Within transition-state theory on ωB97M-V//r²SCAN+rVV10, the reaction O-H* + SiH3(NSi2H6) → O-SiH2(NSi2H6)* + H2 on a-SiO2 slab with 4.1 surface OH per nm² (1.45 nm² cell, gas at 10 Pa) (remark: r2SCAN+rVV10 missed its lab check on sticking probabilities; one patch of a glass that a learned potential made; the slab has a lower form; with estimated vibrations) is found to have a log10(r_net / s⁻¹) per site at 150 °C, competing reactions neglected of -12.9, a log10(r_net / s⁻¹) per site at 250 °C, competing reactions neglected of -10.9, a log10(r_net / s⁻¹) per site at 350 °C, competing reactions neglected of -9.5 and a log10(r_net / s⁻¹) per site at 450 °C, competing reactions neglected of -8.4.